Hf0.75Zr0.25O2:Y (Pca2₁, 12.5% cation-site substitution, 3.12% of O sites vacant for charge balance), cell and ions relaxed to zero stress, single Hf21Zr7Y4O62 SQS cell | r2SCAN+rVV10 | effective CN of Y: 6.8 | mean bond length at Y sites: 2.286 Å | effective CN of Hf: 6.5 | mean bond length at Hf sites: 2.124 Å | effective CN of Zr: 6.5 | mean bond length at Zr sites: 2.142 Å
reactant complex of the gas-phase ligand exchange Ni(CH2CHCH2)Cp + In(CH3)3 → Ni(CH3)Cp + In(CH2CHCH2)(CH3)2, S = 0 | PBE0-D3(BJ)//ωB97X-D3(BJ) (remark: not checked against measurements) | relative enthalpy at 298 K (vs. separated reactants): -26.5 kJ/mol
hexagonal BN, C_B–Mg_B complex, charge state +1, total spin S = 1/2, near-C1 symmetry, experimental lattice constants | DD-PBE0 on HSE06 geometries | spin population summed over all B atoms: 0.02 electrons | spin population summed over all C atoms: 0.00 electrons | spin population summed over all Mg atoms: 0.00 electrons | spin population summed over all N atoms: 0.98 electrons
chlorinated α-Al2O3(0001) surface with 5.1 terminal Cl/nm² and 5.1 bridging OH/nm², etch step *AlCl + *OH + HF(g) → *AlCl-F + H2O(g) (HF turning OH into H2O), in-plane cell area of 1.37 nm² | r2SCAN+rVV10 | E_HOMO (slab, before reaction, vs. vacuum): -8.77 eV | LUMO level of the slab before the etch step (E_vac = 0): -2.81 eV | vacuum-aligned highest occupied level of the product slab, free of gaseous products: -8.79 eV | slab LUMO energy vs. vacuum after reaction, with any gas-phase product removed: -2.86 eV